DFT results

| crystal | functional | remark | d_TS(C–C) of the breaking bond [Å] | magnitude of the imaginary vibrational wavenumber at the saddle point, slab kept rigid [cm⁻¹] | net adsorbate charge at the transition state from Bader analysis [e] | zero-point energy correction to the forward activation energy [eV] |
|---|---|---|---|---|---|---|
| surface reaction CHCHCH_ads → C2H2_ads + CH_ads on NiAl(100), Al termination | rev-vdW-DF2 | a much lower path may exist | 2.08 | 287 | -3.49 | -0.11 |
| C2* → 2 C* on the Si/Ti-terminated Ti5Si3(0001) surface | rev-vdW-DF2 | the program warned about an electronic state | 2.10 | 155 | -3.02 | -0.04 |
| surface reaction CC(O)CO_ads → CCO_ads + CO_ads over Ir(100) | rev-vdW-DF2 | - | 1.92 | 499 | -0.55 | -0.05 |